Calculated properties

ZnIn2 (Fm-3m)
functional: PET-OMat-S (machine-learned potential)
Hill shear modulus: 6.10 GPa
Young's modulus (Voigt–Reuss–Hill average): 17.34 GPa
elastic modulus C11: 47.51 GPa
elastic modulus C12: 31.04 GPa
elastic modulus C44: 4.99 GPa
ν_VRH: 0.421

ZrNb3Os (R3m)
functional: PET-OMat-S (machine-learned potential)
Hill shear modulus: 62.06 GPa
Young's modulus (Voigt–Reuss–Hill average): 167.4 GPa
elastic modulus C11: 260.7 GPa
elastic modulus C12: 144.9 GPa
elastic modulus C13: 147.0 GPa
elastic modulus C33: 264.6 GPa

Ru₂VO₆ (P4̄2₁m, No. 113)
functional: SevenNet-l3i5 (machine-learned potential)
Hill shear modulus: 66.87 GPa
Young's modulus (Voigt–Reuss–Hill average): 181.9 GPa
ν_VRH: 0.360

IrGe (P63/mmc)
functional: MACE-MPA-0 (machine-learned potential)
Hill shear modulus: 51.62 GPa
Young's modulus (Voigt–Reuss–Hill average): 142.0 GPa
ΔE relative to Pnma: 76.12 meV per atom
ν_VRH: 0.375
speed of sound (longitudinal, polycrystalline): 4.411 km/s
shear sound speed (polycrystalline): 1.971 km/s

Ca₂Zn₄AlGa₃ (C222, No. 21), same cell size and shape as Ca₂Zn₄AlSn₃
functional: PET-OMat-S (machine-learned potential)
Hill shear modulus: 11.49 GPa
Young's modulus (Voigt–Reuss–Hill average): 29.63 GPa
ν_VRH: 0.289
speed of sound (longitudinal, polycrystalline): 3.033 km/s
shear sound speed (polycrystalline): 1.652 km/s
Debye temperature (elastic): 193.5 K

LiIn₃ (Pm3̄m, No. 221)
functional: SevenNet-l3i5 (machine-learned potential)
Hill shear modulus: 3.88 GPa
Young's modulus (Voigt–Reuss–Hill average): 11.21 GPa
elastic modulus C11: 41.16 GPa
elastic modulus C12: 29.26 GPa
elastic modulus C44: 2.90 GPa
ν_VRH: 0.444

Rh₂Mg₂Sn (P3̄m1, No. 164)
functional: DFT-HSE06
Hill shear modulus: 43.25 GPa
Young's modulus (Voigt–Reuss–Hill average): 114.2 GPa
elastic modulus C11: 188.2 GPa
elastic modulus C12: 97.53 GPa
elastic modulus C13: 59.92 GPa
elastic modulus C33: 154.8 GPa

Ag₃YGa₂Se₆ (I4̄, No. 82)
functional: PET-MAD-S 1.6 (machine-learned potential)
Hill shear modulus: 9.89 GPa
Young's modulus (Voigt–Reuss–Hill average): 27.85 GPa
elastic modulus C11: 60.27 GPa
elastic modulus C12: 45.51 GPa
elastic modulus C13: 45.38 GPa
elastic modulus C33: 59.88 GPa